[HSE06] Bi2SbAsSeTe5 in Pm (remark: doubtful: it includes the strain energy of another functional's geometry): Bi2Sb2SeTe5–Bi2As2SeTe5 mixing energy (P2/m endmembers as reference) = -1.536 meV/atom